Computed values

compound, space group, functional, direct absorption onset at α = 1 μm⁻¹ [eV], calculated optical absorption onset relative to E_g [eV], direct absorption onset at α = 10 μm⁻¹ [eV], optical absorption coefficient for vertical transitions at a wavelength of 589 nm [per μm], ideal solar conversion efficiency of a 0.5 micron thick PV cell without phonon-assisted absorption [%]
K5NpO6, C2/m, r2SCAN shifted to the HSE06 gap, 4.37, 1.02, 4.51, 0.00, 0.4
Ca3Fe2Mo2O12, P1, r2SCAN+U shifted to the HSE06 gap, 3.10, 0.13, 3.33, 0.00, 3.3
C18H14N2O3, P-1, r2SCAN+rVV10 shifted to the HSE06 gap, 3.48, 0.01, 3.50, 0.00, 1.4
LaTiTaO6, Pna2_1, r2SCAN shifted to the HSE06 gap, 4.70, 0.12, 4.83, 0.00, 0.0
GdCrTeO6, P-31c, r2SCAN+U shifted to the HSE06 gap, 4.71, 0.20, 6.11, 0.00, 0.0
NiReF6, P-1, r2SCAN+U+rVV10 shifted to the HSE06 gap, 4.24, 0.36, 4.56, 0.00, 0.0
Sr3H5At, Cmcm, r2SCAN shifted to the HSE06 gap, 3.84, 0.62, 4.18, 0.00, 0.2
silicon dioxide, I4/mcm, r2SCAN shifted to the HSE06 gap, 9.08, 1.82, 9.54, 0.00, 0.0
Cs2TeS3, P21/c, r2SCAN+rVV10 shifted to the HSE06 gap, 3.48, 0.11, 3.70, 0.00, 1.4
FrPaF6, R-3, r2SCAN shifted to the HSE06 gap, 6.93, 0.30, 7.82, 0.00, 0.0
Na2Mn2(C2O4)(SO3)2·2H2O, C2/c, r2SCAN+U+rVV10 shifted to the HSE06 gap, 4.54, 0.84, 6.64, 0.00, 0.2
rutile nickel difluoride, -, r2SCAN+U shifted to the HSE06 gap, 6.42, 0.45, 6.65, 0.00, 0.0
CoH4C6O3, P-1, r2SCAN+rVV10 shifted to the HSE06 gap, 4.26, 0.03, 4.54, 0.00, 0.0
ZrSn2O6, P-31m, r2SCAN shifted to the HSE06 gap, 5.10, 0.09, 5.65, 0.00, 0.0
CsIn(SO4)2, P-3, r2SCAN shifted to the HSE06 gap, 6.80, 0.54, 7.25, 0.00, 0.0
Rb5InI6, C2/m, r2SCAN+rVV10 shifted to the HSE06 gap, 4.14, 0.02, 4.28, 0.00, 0.0